Calculated properties

Compound & Space group & System & Method & Result \\
\hline
Sr$_2$ScNbO$_6$ & #12 & neutral missing Sr atom (VSr), 30-atom supercell & GGA-PBEsol & total spin magnetic moment of the cell 1.998 Bohr magnetons; largest local spin magnetic moment μ$_{spin}$ 0.209 Bohr magnetons \\
Ca$_2$GeP$_2$ & #36 & (100) face, thickness t = 7.6 Å & r²SCAN & average nearest-neighbour interatomic distance 2.568 Å; slab thickness between the outermost nuclei 6.753 Å; shortest nearest-neighbor distance 2.375 Å \\
GaAl$_3$As$_2$Sb$_2$ & #156 & - & HSE & calculated smallest direct gap 0.409 eV \\
Y$_2$IrRh$_3$Ge$_4$ & #115 & - & r²SCAN & cell parameter a 4.115 Å; c 10.30 Å \\